Simulation summary

the gas-phase dissociation InMeEt⁺ → InEt + CH3⁺ by ωB97M-V//ωB97X-D3(BJ) (remark: not checked against measurements) -> dissociation energy at 0 K 5.16 eV
gas-phase reaction Nb(NEtMe)5 + H2O → Nb(NEtMe)4(OH) + HNEtMe by transition-state theory on r²SCAN-D4//PBE0-D3(BJ) (remark: not checked against measurements; the reactants first form a complex; the barrier from the reactants' complex may be much higher) -> log10 of the rate per molecule in s⁻¹ under 100 Pa of the co-reactant (200 °C) 2.7, log10 of the rate per molecule in s⁻¹ under 100 Pa of the co-reactant (300 °C) 2.6, log10 of the rate per molecule in s⁻¹ under 100 Pa of the co-reactant (400 °C) 2.5
gaseous CF2CI by ωB97M-V//ωB97X-D3(BJ) (remark: not checked against measurements) -> adiabatic ionization energy 8.80 eV
amorphous In-Ga-Zn oxide (In:Ga:Zn = 1:2:1), Zn atom (bonded to 4 O; 3.75 Å from the defect) at interstitial H (charge +1; as a hydroxyl; nearest metals Zn at 2.3 Å, Ga at 2.5 Å, In at 2.7 Å, Zn at 2.8 Å and Ga at 3.0 Å) by r²SCAN (remark: such values missed their lab check; a learned potential made the glass; includes a lasting rearrangement of the glass) -> quadrupole coupling C_Q of ⁶⁷Zn 18.5 MHz, field-gradient asymmetry η 0.51
amorphous MoO3 slab with a surface OH density of 4.1 per nm², modeling the native oxide on molybdenum, reaction MoO2(acac)2 → MoO2(acac)* + acac* (with further changes of bonds; MoO2(acac)2 = bis(acetylacetonato)dioxomolybdenum), slab cell with a surface area of 1.46 nm² by optB88-vdW//r²SCAN+rVV10 (remark: not checked against measurements; one patch of a glass that a learned potential made) -> reaction energy (from the separated reactants to the adsorbed products) -1.60 eV
Ta(NMe2)5 adsorbed on hydroxylated anatase TiO2(001), with 4.7 terminal OH per nm², non-dissociative adsorption, θ = 0.78 nm⁻² by r²SCAN+rVV10 (remark: the gap nearly closes, so it's sensitive to the cell and method; the real surface's reconstruction is left out; at best metastable, as a reacted form is lower in r2SCAN+rVV10) -> deformation energy of the surface 0.02 eV, deformation energy of the adsorbate 0.01 eV, interaction energy of the deformed adsorbate and surface -0.91 eV, nonlocal dispersion term of the adsorption energy -0.68 eV
formation of [Al(C4H2O4)(H2O)4]⁺ from [Al(H2O)6]³⁺ and C4H2O4²⁻ in aqueous solution with release of 2 H2O, ligand, in any protonation state: maleate by r²SCAN-D4/SMD//B3LYP-D4 with 12 explicit outer waters (remark: the same calculation in ωB97M-V/SMD missed its lab check; the method's mean absolute error on like measurements is 1.9 log units) -> log10 of the binding constant at 25 °C 6.6
freestanding HfO2 membrane with (-111) faces and 6 cation layers, derived from the monoclinic P21/c polymorph, bare, doped with 1 La for Hf and 1 F for O per 44 Å² cell, dopants in the outermost cation layer by r²SCAN+rVV10 (remark: not checked against measurements) -> shortest distance from La to F 3.56 Å, mean change in the bond vectors far from the dopants 0.01 Å
[Ga(NO2)(H2O)5]²⁺ in aqueous solution, octahedral, singlet, ligand bound by 1 O; ligand, in any protonation state: nitrite by B3LYP-D4/C-PCM with 12 explicit outer waters -> mean bond length from Ga to the ligand's O 2.002 Å, mean bond length from Ga to water 2.004 Å, number of hydrogen bonds donated to the outer waters 10, number of hydrogen bonds accepted from the outer waters 2
monoclinic ZrO2, space group P21/c, doped with barium (3.12% of cation sites) and containing 1.56% compensating oxygen vacancies, epitaxially strained to the (001) plane of the polar phase at -2% biaxial strain, in its own lowest-energy orientation, single Zr31BaO63 SQS by GGA-PBEsol (remark: not checked against measurements) -> energy relative to the polar Pca21 film -26.8 meV per formula unit
Be-doped wurtzite AlN with 6.25% cation substitution and compensating N vacancies on 2.08% of N sites, zero stress, one Al45Be3N47 special quasirandom structure (SQS) by HSE (remark: this method missed its lab check) -> theoretical band gap (counting any defect levels) 3.18 eV
isolated neutral Nb–Hg atom pair, lowest-energy state found, with respect to the isolated atoms by scalar-relativistic ωB97M-V (remark: not checked against measurements) -> interaction energy (0.35 Å apart) 10972.5 eV, interaction energy (0.4 Å apart) 7550.3 eV, interaction energy (0.45 Å apart) 5273.4 eV, interaction energy (0.5 Å apart) 3756.1 eV, interaction energy (0.6 Å apart) 2056.4 eV, interaction energy (0.7 Å apart) 1201.2 eV
an isolated pair of neutral Zr and Rh atoms, lowest electronic state found, relative to the separate atoms by scalar-relativistic ωB97M-V (remark: not checked against measurements) -> interaction energy (0.7 Å apart) 879.8 eV, interaction energy (0.8 Å apart) 523.4 eV, interaction energy (0.9 Å apart) 307.3 eV, interaction energy (1 Å apart) 181.5 eV, interaction energy (1.1 Å apart) 107.8 eV, interaction energy (1.2 Å apart) 63.71 eV
an isolated pair of neutral Li and Ta atoms, lowest electronic state found, relative to the separate atoms by scalar-relativistic LDA (remark: not checked against measurements; lacks spin-orbit coupling, which matters here) -> interaction energy (1.3 Å apart) 6.591 eV, interaction energy (1.4 Å apart) 4.174 eV, interaction energy (1.5 Å apart) 2.699 eV, interaction energy (1.6 Å apart) 1.774 eV, interaction energy (1.8 Å apart) 0.378 eV, interaction energy (2 Å apart) -0.733 eV
alpha-quartz silica in No. 154, (Zr(Si)–O(i)) defect complex, charge 0, atom: O with 1 O at 1.52 Å and 1 Zr at 2.04 Å, part of the defect by PBEsol ΔSCF on r²SCAN geometries (remark: such values missed their lab check; less sure, as charge may have moved towards the hole) -> core-level O 1s binding-energy shift (relative to the perfect crystal) 0.23 eV
ordered Hf0.5Zr0.5O2 in No. 7, (V(O)–H(i)) defect complex, ordered alloy, lowest-energy configuration for each charge state by HSE (remark: not checked against measurements) -> lowest principal value of the elastic dipole (positive if it expands the crystal) (charge -1, Fermi level at the valence band top) -3.3 eV, middle principal value of the elastic dipole (positive if it expands the crystal) (charge -1, Fermi level at the valence band top) -1.3 eV, highest principal value of the elastic dipole (positive if it expands the crystal) (charge -1, Fermi level at the valence band top) 8.2 eV
Ge (Fd-3m) doped with 1.85 at.% substitutional As (8.1×10²⁰ cm⁻³), periodic arrangement of neutral dopant atoms, cell size and shape as in the undoped r2SCAN bulk by r²SCAN (remark: rough, as the carriers share unlike valleys) -> mean linear lattice strain if the cell were freed 0.208 %, linear lattice strain per dopant density 2.57 Å³
β-Ga2O3 in C2/m, C on O's site next to Si on Ga's site, charge -1, on the O site with 4 Ga at 1.87 to 2.07 Å and the Ga site with 4 O at 1.84 to 1.87 Å by r²SCAN -> Bader charge of O (mean over 2 atoms 2.2 Å from the defect's centre) -1.47 e, Bader charge of O (one atom 2.3 Å from the defect's centre) -1.49 e, Bader charge of Ga (one atom 2.5 Å from the defect's centre) 1.80 e, Bader charge of Ga (mean over 2 atoms 2.6 Å from the defect's centre) 1.83 e, Bader charge of O (mean over 4 atoms 3.1 Å from the defect's centre) -1.31 e, Bader charge of Ga (one atom 3.1 Å from the defect's centre) 1.91 e
Co in Fm-3m, interstitial B, ferromagnetic, most stable site, B next to 6 Co by RPBE -> vibrational energy ħω of B in the fixed host (lowest of three modes) 77 meV, vibrational energy ħω of B in the fixed host (middle of three modes) 77 meV, vibrational energy ħω of B in the fixed host (highest of three modes) 77 meV
CuAuSn in I4/mmm by r²SCAN (remark: not checked against measurements) -> share of the Fermi surface area (open sheets) 94 %, share of the Fermi surface area (closed electron pockets) 2 %, share of the Fermi surface area (closed hole pockets) 4 %
gas-phase reaction Hf(NMe2)3(NEtMe) → Hf(NMe2)3 + NEtMe by ωB97M-V//PBE0-D3(BJ) (remark: not checked against measurements) -> bond dissociation enthalpy at 298 K 397.0 kJ/mol, Gibbs energy of reaction at 298 K and 1 bar 339 kJ/mol, Gibbs energy of reaction at 500 K and 1 bar 298 kJ/mol, Gibbs energy of reaction at 700 K and 1 bar 258 kJ/mol
non-crystalline InGaZnO4 formed by cooling at 3 kelvin per picosecond, O atom (bonded to 2 In and 1 Zn; 2.28 Å from the defect) at an O vacancy holding two H (charge +2; as one H on metal and a hydroxyl; the missing O was bonded to 2 In and 1 Ga; nearest metals Ga at 1.9 Å, In at 2.0 Å, In at 2.3 Å, Ga at 3.3 Å and Zn at 3.6 Å) by r²SCAN (remark: such values missed their lab check; a learned potential made the glass) -> quadrupole coupling C_Q of ¹⁷O 4.13 MHz, field-gradient asymmetry η 0.41
amorphous oxide of Ga and Zn in the atomic ratio 1:2, O atom (bonded to 3 Ga and 1 Zn; 2.81 Å from the defect) at an O vacancy holding one H (charge +1; as H on metal; the missing O was bonded to 2 Ga and 1 Zn; nearest metals Ga at 1.8 Å, Zn at 1.9 Å, Zn at 2.5 Å, Ga at 3.2 Å and Zn at 3.6 Å) by r²SCAN (remark: not checked against measurements; a learned potential made the glass; includes a lasting rearrangement of the glass; without the cell's charged background, about 0.2 eV higher per unit of positive charge; with the core hole its sign may differ) -> initial-state O 1s binding-energy shift (relative to its element's mean in the defect-free film) 0.86 eV, initial-state O 1s binding-energy shift (relative to the same atom without the defect) 0.21 eV
otherwise hydrogen-terminated Si(110) surface, reaction Br* + H* → HBr(g) (recombinative desorption) at two bonded surface atoms (Si-Br and Si-H), lateral cell area of 1.25 nm² by transition-state theory on HSE06-D3(BJ)//r²SCAN+rVV10 with a CCSD(T) cluster correction (remark: r2SCAN+rVV10 missed its lab check on barriers; the products lie above the transition state; the saddle may be that of another motion) -> log10 of the rate constant of crossing the barrier in s⁻¹ (400 °C) -8.8, log10 of the rate constant of crossing the barrier in s⁻¹ (600 °C) -3.7, log10 of the rate constant of crossing the barrier in s⁻¹ (800 °C) -0.5, log10 of the rate constant of crossing the barrier in s⁻¹ (1000 °C) 1.7